Simulation summary

transition-state theory on r²SCAN+rVV10 run on clean Ru(0001) surface, reaction Ru(tmm)(CO)3 → Ru(tmm)(CO)2* + CO* (Ru(tmm)(CO)3 = tricarbonyl(trimethylenemethane)ruthenium) at a full inhibitor layer of diethyl sulfide (bound by Et2S → C2H5S* + C2H5*; 2.5 per nm²), lateral cell area 1.57 nm², under 10 Pa of gas (remark: not checked against measurements; from a constrained structure, not a true saddle; the inhibitors move aside, over an unknown barrier; the top may be a constrained point on the way into the layer; with estimated vibrations) finished: log10 of the net rate per site in s⁻¹, ignoring competing reactions (150 °C) = -5.4, log10 of the net rate per site in s⁻¹, ignoring competing reactions (250 °C) = -4.5, log10 of the net rate per site in s⁻¹, ignoring competing reactions (350 °C) = -3.9
transition-state theory on r²SCAN+rVV10 run on amorphous MoO3 with 4.1 OH/nm² (model of the native oxide on Mo), reaction RuCp2 → C10H9Ru* + H* (by C-H scission, and then H2O leaves to the gas, taking the surface's OH with it; RuCp2 = bis(cyclopentadienyl)ruthenium), lateral cell area 1.46 nm², under 10 Pa of gas (remark: this method missed its lab check on sticking probabilities; a lower path may exist; a spin crossing wasn't calculated; a structure isn't fully relaxed; an electron probably moves on adsorption; from a constrained structure, not a true saddle; its electronic state is in doubt; one patch of a glass that a learned potential made; the adsorbed molecule is an ion; the path was followed in a higher electronic state; with estimated vibrations) finished: Arrhenius activation energy of the reaction from the adsorbed state (250 °C) = 1.48 eV, log10 of the prefactor of the reaction from the adsorbed state in s⁻¹ (250 °C) = 12.1, log10 of the rate constant of the reaction from the adsorbed state in s⁻¹ (250 °C) = -2.2
transition-state theory on r²SCAN+rVV10 run on bare TiN(100), reaction LaCp3 → La(C5H5)2* + C5H5* (LaCp3 = tris(cyclopentadienyl)lanthanum) at a full inhibitor layer of aniline (bound by aniline → C6H6N* + ½ H2; 4.5 per nm²), less one molecule per cell,, 1.78 nm² cell, gas at 10 Pa (remark: not checked against measurements; from a constrained structure, not a true saddle; its electronic state is in doubt; the inhibitors move aside, over an unknown barrier; with estimated vibrations) finished: log10 of the prefactor of the reaction from the adsorbed state in s⁻¹ (250 °C) = 12.7, log10 of the rate constant of the reaction from the adsorbed state in s⁻¹ (250 °C) = -36.1
transition-state theory on ωB97M-V//r²SCAN+rVV10 run on O-Ru(EtCp)*-modified a-SiO2 (4.1 OH per square nanometre), the chemisorbed product of O-H* + Ru(EtCp)(NC4H4) → O-Ru(EtCp)* + pyrrole, H2 adsorbed, lateral cell area 1.45 nm², under 10 Pa of gas (remark: not checked against measurements; one patch of a glass that a learned potential made; the precursor's own reaction is doubtful; the slab has a lower form) finished: log10 of the equilibrium fractional coverage by the intact molecule, ignoring reactions (250 °C) = -6.6